Within MACE-MPA-0 (machine-learned potential), TaPd5 (space group C2/m) is found to have a lowest optical phonon frequency at Γ (imaginary shown as negative) of 93.93 1/cm. Mo2TiSi3 (space group Amm2) was studied in r2SCAN+SOC, where its enthalpy of formation equals -0.4 eV/atom.